Computed values

- [Cu(NH₂OH)₂(H₂O)₄]²⁺ complex in water, octahedral, doublet, ligand bound by 1 O on N and 1 amine N, protonated at O on N and amine N; ligand, in any protonation state: hydroxylamine: B3LYP-D4/C-PCM with no outer waters bond length from Cu to the ligand's O on N 1.987 Å, bond distance between the copper centre and the ligand's amine N atom 2.035 angstrom, minimum Cu–O(H2O) bond distance 2.049 angstrom, longest Cu–O(aqua) distance 2.459 angstrom